DFT results

Task: estimate the r2SCAN-D4//ωB97X-D3(BJ) result for the gas-phase ion-pair formation e⁻ + SiMe2F2 → SiMe2F⁺ + F⁻ + e⁻ (remark: not checked against measurements).
Answer: 0 K thermochemical threshold energy 10.42 eV

Q: What does DFT-r2SCAN give for a substitutional nitrogen impurity (N_O) in amorphous In-Ga-Zn-O of composition In:Ga:Zn = 2:1:3 (O site, d(O–Zn) = 1.98, 2.02 Å and d(O–In) = 2.07, 2.23 Å in the defect-free cell, EF = E_CBM, chemical potentials from ½N2 and ½O2) (remark: a learned potential made the glass; not checked against measurements, and a related check on crystals missed; a single hole may be bound too weakly; one site in one model)?
A: The E_f (q = 0) is 4.84 eV.

Task: estimate the r2SCAN+rVV10//rev-vdW-DF2 result for the reaction Mo(NH3)Cl5* → Mo(HCl)(NH2)Cl4* on Mo/N-terminated β-Mo2N(001) (remark: this method puts whole depositions too far uphill; may include the slab's own magnetism).
Answer: reaction energy with each species adsorbed separately 2.54 eV

Q: What does ωB97M-V//ωB97X-D3(BJ) give for the gas-phase dissociation SiH2Ph⁺ → SiHPh⁺ + H (remark: not checked against measurements)?
A: The 0 K dissociation energy is 3.91 eV.

Q: What does binary-encounter-Bethe (BEB) theory on Hartree-Fock orbitals with an ωB97M-V threshold give for gaseous SiF3(NCO) (name: trifluoro(isocyanato)silane) (remark: not checked against measurements)?
A: The total ionisation cross section σ_ion for 15 eV electrons is 0.216 Å², the total ionisation cross section σ_ion for 20 eV electrons is 0.880 Å², the total ionisation cross section σ_ion for 30 eV electrons is 3.43 Å², the total ionisation cross section σ_ion for 50 eV electrons is 6.41 Å², the total ionisation cross section σ_ion for 70 eV electrons is 7.71 Å² and the total ionisation cross section σ_ion for 100 eV electrons is 8.31 Å².

Q: What does r2SCAN+rVV10 on rescaled r2SCAN geometries give for C trapped at a vacancy of Cu in CuAl2 [I4/mcm] (remark: not checked against measurements)?
A: The common logarithm of the vacancy content per matrix atom that puts half of the C in C–vacancy complexes at 100 °C is -6.9, the common logarithm of the vacancy content per matrix atom that puts half of the C in C–vacancy complexes at 400 °C is -4.5 and the common logarithm of the vacancy content per matrix atom that puts half of the C in C–vacancy complexes at 800 °C is -3.3.

Task: estimate the PBE0-D3(BJ)//ωB97X-D3(BJ) result for the gas-phase ion-pair formation e⁻ + Al(SiMe3)Cl → AlCl⁻ + SiMe3⁺ + e⁻ (remark: not checked against measurements).
Answer: 0 K thermochemical threshold energy 7.17 eV

Q: What does DFT-r2SCAN give for O at an interstitial site in amorphous In-Ga-Zn oxide (In:Ga:Zn = 1:1:4 at. ratio) (at a site where it rests at charge 0 as a peroxide ion, with O bonded to Zn at 1.94 Å, Zn at 1.94 Å, In at 2.54 Å, and O bonded to In at 2.12 Å, Zn at 2.21 Å, Fermi level at the conduction band minimum, against ½O2) (remark: a learned potential made the glass; not checked against measurements, and a related check on crystals missed; one site in one model)?
A: The E_f (q = 0) is 0.65 eV and the E_f (q = -2) is -0.91 eV.

Q: What does a collision-limit estimate on ωB97M-V//PBE0-D3(BJ) give for the gas-phase reaction Fe(C4H6)(CO)3 → Fe(CO)3 + butadiene (C4H6: butadiene) (remark: not checked against measurements; unsure, as CCSD(T) disagrees)?
A: The maximum possible log10 k∞ at 200 °C, k∞ in s⁻¹ is -4.0, the maximum possible log10 k∞ at 300 °C, k∞ in s⁻¹ is 0.4 and the maximum possible log10 k∞ at 400 °C, k∞ in s⁻¹ is 3.5.

Q: What does harmonic transition-state theory on RPBE//rev-vdW-DF2 give for the reaction MoCp(CO)2(NO)* → MoCp(CO)2* + NO* on Mo(321) (remark: it probably has a faster way to split; only an estimate, as no saddle converged)?
A: The lg(k_fwd/s⁻¹) at 200 °C is 9.0, the lg(k_fwd/s⁻¹) at 300 °C is 9.9, the lg(k_fwd/s⁻¹) at 400 °C is 10.5, the log10(k_rev/s⁻¹) at 300 °C, per site at unit coverages is 5.4 and the base-10 logarithm of the reactive sticking coefficient at 300 °C is 0.0.

Q: What does PBE0-D3(BJ) give for the gas-phase reaction SbH2(NMe2) → SbH3 + MeN=CH2 (remark: not checked against measurements)?
A: The ΔH(298 K) of reaction is 80.0 kJ/mol and the ΔS_rxn at 298 K and 1 bar is 148 J/(mol K).

Task: estimate the PBEsol ΔSCF on r2SCAN+rVV10 geometries result for a surface Rh atom (bonded to H and 9 Rh; level with the adsorbate-free surface's top heavy atom; one of 3 alike) beside the adsorbed product of the step N2H4 → NHNH2* + H* (N2H4 dissociates at a bond to H) on bare Rh(111) slab (surface coverage 1.01 nm⁻²) (remark: the product may have lower forms).
Answer: Fermi-referenced Rh 3d5/2 XPS binding energy calibrated to a single measured peak 306.81 eV and ΔEB(Rh 3d5/2) relative to the substrate line -0.40 eV

Task: estimate the r2SCAN+rVV10 result for the coincidence interface of Al3Sc(111) with N-terminated wurtzite AlN(000-1) (domain-matched at 4:13 surface unit cells, 13.9° twist, AlN carrying strains of 3.2% and 3.2%) (remark: not checked against measurements; an idealized interface; a lower structure may exist).
Answer: work of cleaving inside the Al3Sc, leaving its interfacial layer attached 2.27 J m⁻²

Task: estimate the r2SCAN+rVV10 result for the reaction Si-H + HF → Si-F + H2 of one molecule with one Si-H bond in Si44N62H26 model of a-SiN:H with 20% hydrogen content (at one 1.47 Å bond picked as typical, with the attacked Si bonded to H at 1.47, N at 1.74, N at 1.75 and N at 1.77 Å, and the leaving H to 1 Si, in the product) (remark: the glass is a bond-switching model).
Answer: Bader effective charge of the Si being attacked 3.15 e and Bader charge of the molecule-derived F -0.87 e

Task: estimate the rev-vdW-DF2//r2SCAN+rVV10 result for Sn(NMe2)4 adsorbed on amorphous HfO2 with 6.7 OH per nm² (coverage 0.84 per nm², reacted: SnC8H25N4 (with H from the surface, on Hf and O)) (remark: not checked against measurements; one small patch, and a learned potential made the glass; other products may be lower).
Answer: adsorption energy of the reacted state relative to the gas-phase molecule (negative if exothermic) -2.04 eV

Q: What does PBE0-D3(BJ)//ωB97X-D3(BJ) give for the reaction CF2BrI(g) + e⁻ → CF2I(g) + Br⁻(g) (remark: not checked against measurements)?
A: The 0 K thermochemical threshold energy is -0.65 eV.